Computed values

When Li$_{2}$SnTeO$_{6}$ in R3, no. 146 is calculated with r2SCAN+rVV10, the E$_{f}$ is -1.8 eV/atom.
We ran r2SCAN+rVV10 on the (103) surface of NdAgCl4 in I41/a (remark: perhaps lowered by a distortion) and found that its specific surface energy is 0.4 J/m².
We ran r2SCAN on ThCu$_{4}$Zn in F-43m, no. 216 and found that its magnetic moment is 0.0 Bohr magnetons per atom.
When Fe$_{3}$Rh$_{2}$Ga in P4/mmm, no. 123 is calculated with r2SCAN, the ρ is 9.54 g/cm3, the energy relative to competing phases is -4 meV atom⁻¹, the cohesive energy is 4.99 eV/atom and the density of states at the Fermi energy is 0.33 per eV per atom.
When Ta8SeS in C2/m is calculated with r2SCAN, the E$_{f}$ is -0.3 eV/atom.
We ran r2SCAN on CmGa15As16 in I-43m and found that its E$_{f}$ is -0.5 eV/atom.
When Ba$_{2}$CuS$_{3}$ in Immm, no. 71 is calculated with r2SCAN+rVV10, the cell volume per atom is 26 A^3/atom.
We ran r2SCAN on the neutral point defect V$_{\mathrm{Cu}}$ in Sr$_{2}$CuGaO$_{3}$S in P4/nmm, no. 129 (under copper-rich conditions) and found that its energy of formation is 0.1 eV.